{"compound": "cubic TiH2", "method": "BEEF-vdW", "magnetic moment per atom [μB per atom]": 0.03}
{"compound": "chalcopyrite CuInTe2", "method": "vdW-DF2", "enthalpy of formation [eV atom⁻¹]": -0.30, "observed": "formation enthalpy -107.1 kJ/mol"}